DFT results

## interface between a-Al0.6B0.4O0.6N0.6 and GaN
r2SCAN with hybrid band edges results
remark: a learned potential made the glass; this method failed a lab check: barrier for electrons
conduction band offset ΔE_c (positive if lower in GaN): 2.62 eV